Calculations on In_P in cubic indium phosphide [#216] (charge +3, spin 1/2, about Cs symmetry, nucleus: In with 3 P at 2.49 to 2.56 Å and 1 In at 2.87 Å, 2.87 Å from the atom with the most spin, mean of 2 alike) with HSE (remark: this charge is never the stable one; the isotropic part lacks core polarization) yield an isotropic hyperfine coupling constant a_iso for ¹¹⁵In of 168 MHz and an anisotropic ¹¹⁵In hyperfine interaction constant b (A∥ = a + 2b) of 68.8 MHz.